First-principles data

Q: What does rev-vdW-DF2 give for the band of the N-C stretch of CH2 bonded to C and N (mixed with the rock of CH3 bonded to C; the lower in wavenumber of 2 such; one mode per cell) at the reacting site after the step O-H* + Hf(NEtMe)4 → O-Hf(NEtMe)3* + HNEtMe on hydroxylated α-cristobalite SiO2(101) (single silanols, 4.9 OH/nm²) (1.6 nm² cell) (remark: the product may have lower forms)?
A: The average length of the bonds undergoing the stretching vibration is 1.485 Å.

Q: What does r2SCAN+rVV10 give for the band of the Ge-Si stretch of SiH3 bonded to Ge (one mode per cell) at the reacting site after the step SiH3CH3(g) → SiH3* + CH3* (at the two atoms of one dimer (bare Ge and bare Ge)) on Si(001)-(2×1) surface terminated with hydrogen except at the reaction site (2.4 nm² cell) (remark: the product may have lower forms)?
A: The average length of the bonds undergoing the stretching vibration is 2.370 Å and the bond-parallel Cartesian force constant k∥ between the two bonded atoms is 8.6 eV/Å².

Q: What does r2SCAN+rVV10 give for the band of the Ge-H stretch of GeH bonded to three Ge (2 modes per cell) at the reacting site before the step H2S(g) → SH* + H* (at two bonded surface atoms (bare Ge and bare Ge)) on Ge(110) slab with H atoms on the remaining surface sites (1.4 nm² cell)?
A: The average length of the bonds undergoing the stretching vibration is 1.547 Å and the bond-parallel Cartesian force constant k∥ between the two bonded atoms is 14.5 eV/Å².

Q: What does rev-vdW-DF2 give for the band of the antisymmetric N-H stretch of weakly hydrogen-bonded NH2 bonded to Si (7 modes per cell) at the reacting site before the step N-H* + MoF6 → N-MoF5* + HF on NH2/NH-terminated β-Si3N4(0001) (6.0 NH2 nm⁻², 6.0 NH nm⁻²) (1.5 nm² cell)?
A: The average length of the bonds undergoing the stretching vibration is 1.021 Å.

Task: estimate the r2SCAN+rVV10 result for the band of the C-H stretch of CH3 bonded to N (the 3rd highest in wavenumber of 3 such; 2 modes per cell) at the reacting site after the step N-H* + Hf(NEtMe)4 → N-Hf(NEtMe)3* + HNEtMe on AlN(10-10) with 1 ML NH2 atop surface Al and 1 ML H atop surface N (one per site) (0.9 nm² cell) (remark: the product may have lower forms).
Answer: average length of the bonds undergoing the stretching vibration 1.108 Å

Task: estimate the rev-vdW-DF2 result for the band of the symmetric N-C stretch of CH3 bonded to N (mixed with the rock of CH3 bonded to N; one mode per cell) at the reacting site before the step NMe2* + H* → HNMe2 (earlier: HNMe2 dissociates at a bond to H) on clean Ru(0001) (1.0 nm² cell).
Answer: average length of the bonds undergoing the stretching vibration 1.468 Å

Task: estimate the rev-vdW-DF2 result for the band of the antisymmetric C-F stretch of CF bonded to C and two F (mixed with the skeletal bend at C bonded to C and three F; the higher in wavenumber of 2 such; one mode per cell) at the reacting site after the step OH* + CF3COOH → O2CCF3* + H2O on OH-covered monoclinic HfO2(-111) (2.3 terminal OH nm⁻², 2.3 bridging OH nm⁻²) (1.3 nm² cell) (remark: the product may have lower forms).
Answer: average length of the bonds undergoing the stretching vibration 1.342 Å